* FeIrV6 in Pm-3: r2SCAN mass density 8.82 g/cm³, decomposition energy (negative if stable) 3 meV/atom, cohesive energy of the solid 5.30 eV/atom, electronic DOS g(EF) 0.63 per eV per atom
* BaCoH8Mg2 in Pmmm: r²SCAN+rVV10 mass density 3.30 g/cm³, cohesive energy of the solid 2.84 eV/atom, electronic DOS g(EF) 0.146 per eV per atom
* F6Hg3Sn in P-1: r²SCAN+rVV10 mass density 8.08 g/cm³, decomposition energy (negative if stable) -15 meV/atom, cohesive energy of the solid 3.06 eV/atom
* Ca3Cl6P2Sr3 in I2_13: r2SCAN mass density 2.72 g/cm³, decomposition energy (negative if stable) 14 meV/atom, cohesive energy of the solid 4.20 eV/atom